{"formula": "bixbyite indium oxide", "sg": "No. 206", "case": "hydrogen–vacancy defect pair (Hᵢ–Va_In), -2 charge state, on the indium site with 6 oxygen neighbors between 2.13 and 2.23 Å", "xc": "r2SCAN", "remark": "such values missed their lab check", "initial-state O 1s core-level binding-energy shift relative to the perfect crystal, averaged over 2 atoms 3.8 Å from the defect center [eV]": -0.48}
{"formula": "CCHCHC* dissociation to CHCHC* + C* over the Si-terminated C54-TiSi₂(111) slab", "xc": "rev-vdW-DF2", "remark": "not checked against measurements; the surface itself rearranges", "reaction energy for separately adsorbed reactants and products [eV]": -0.07}
{"formula": "gas-phase reaction ZrCp2Me2 + H2O → ZrCpMe2(OH) + CpH", "xc": "ωB97M-V//PBE0-D3(BJ)", "remark": "not checked against measurements; the barrier from the reactants' complex may be much higher", "one-step barrier height in enthalpy at 298 K with respect to the free reactants [kJ/mol]": 99.5, "Gibbs free energy of activation at 298 K and 1 bar (one step, relative to separated reactants) [kJ/mol]": 142, "Gibbs free energy of activation at 500 K and 1 bar (one step, relative to separated reactants) [kJ/mol]": 171, "Gibbs free energy of activation at 700 K and 1 bar (one step, relative to separated reactants) [kJ/mol]": 200}
{"formula": "process e⁻ + In(NCO)₃ → In(NCO)₂⁻ + NCO (DEA, gas phase)", "xc": "ωB97M-V//ωB97X-D3(BJ)", "remark": "not checked against measurements", "Eth (thermochemical, 0 K) [eV]": -0.02}
{"formula": "gas-phase oxygen atom transfer (OAT) reaction of MoO₂I₂ with CO forming MoOI₂ and CO₂", "xc": "ωB97X-D3(BJ)", "Mo–O bond distance (reacting bond, first reactant) [angstrom]": 1.66, "first-reactant Mayer bond order for the Mo–O bond that undergoes reaction": 2.01, "Hirshfeld charge q_Mo in reactant 1 [e]": 0.75}
{"formula": "hydroxylated α-Al₂O₃(0001) (15.3 bridging OH/nm²)", "case": "C atom (in C2H6AlO3; bonded to 3 H and Al) of the adsorbed product of the step O-AlMe2* + O3 → O-AlMe(CH2-OOOH)* (earlier: AlMe3 monomer binds at O-H and loses Me as CH4), areal coverage of 0.73 per square nanometer", "xc": "HSE06 ΔSCF on r2SCAN+rVV10 geometries", "remark": "its lab check passed, but had no case like this; the product may have lower forms", "C 1s BE (vs. E_vac of the adsorbate-free surface, one-point calibration to experiment) [eV]": 287.45}
{"formula": "a-InGaZnO (In:Ga:Zn = 3:1:1)", "case": "O atom (neighbours Ga at 1.89 Å (which has 5 O), In at 2.03 Å (4 O), In at 2.17 Å (5 O); 2.61 Å from the defect) at an O vacancy (charge +2; the missing O was bonded to 4 In; nearest metals In at 2.4 Å, Ga at 2.4 Å, In at 2.6 Å, In at 2.7 Å and In at 2.7 Å)", "xc": "r2SCAN", "remark": "not checked against measurements; a learned potential made the glass; the structure isn't a minimum in HSE06; without the cell's charged background, about 0.2 eV higher per unit of positive charge; with the core hole its sign may differ", "initial-state chemical shift of the O 1s binding energy from its mean in the defect-free film [eV]": 0.81, "initial-state contribution to the O 1s binding energy shift, referenced to the same atom with no defect present [eV]": 0.84}
{"formula": "monoclinic hafnium oxide", "case": "sulfur at the oxygen position, charge +3, spin 1/2, on the O site with 3 Hf at a mean 2.08 Å, about C1 symmetry, nucleus: Hf with 7 O at 2.09 to 2.25 Å and 1 S at 2.61 Å, 2.61 Å from the atom with the most spin", "xc": "HSE06", "remark": "this charge is never the stable one", "Voronoi atomic spin population ρ [electrons]": 0.003, "d-projected spin magnetization within the atom's PAW sphere [electrons]": 0.001}